Q: What does DFT-r2SCAN give for gold-197 Mössbauer spectra of tetragonal Ca-Au-Zn-Sn compound CaAuZn₂Sn in I4mm?
A: The Au Mössbauer ΔEQ is -0.87 mm/s, the zz component of the Au electric-field-gradient tensor in its principal axis system is -8.16 ×10²¹ V/m² and the quadrupole asymmetry parameter for gold is 0.00.